wurtzite AlN (No. 186), substitutional Ir on the Al site (Ir_Al), charge 0, spin 1, about C3v symmetry, nucleus: Al with 4 N at 1.88 to 1.91 Å, 3.21 Å from the atom with the most spin, mean of 3 alike / DFT-HSE06 (remark: the isotropic part lacks core polarization) / ²⁷Al isotropic hyperfine coupling constant: 5.69 MHz / axial part b of the aluminum-27 hyperfine interaction (A∥ = A_iso + 2b): 0.57 MHz
theta-Al2O3, vacancy-H pair (V_Al–H_i), charge -1, spin 1/2, on the Al site with 4 O at a mean 1.77 Å, about Cs symmetry, nucleus: Al with 4 O at 1.75 to 1.80 Å, 4.32 Å from the atom with the most spin, mean of 2 alike / DD-PBE0 on HSE06 geometries (remark: the isotropic part lacks core polarization) / ²⁷Al isotropic hyperfine coupling constant: 0.58 MHz / axial part b of the aluminum-27 hyperfine interaction (A∥ = A_iso + 2b): 0.32 MHz
hexagonal GeO2, Al-N pair (Al_Ge–N_O), charge 0, spin 1, about C1 symmetry, nucleus: Al with 3 O at 1.70 to 1.71 Å and 1 N at 1.97 Å, part of the defect, 1.97 Å from the atom with the most spin / DD-PBE0 on HSE06 geometries (remark: the isotropic part lacks core polarization) / ²⁷Al isotropic hyperfine coupling constant: -13.5 MHz / axial part b of the aluminum-27 hyperfine interaction (A∥ = A_iso + 2b): 1.32 MHz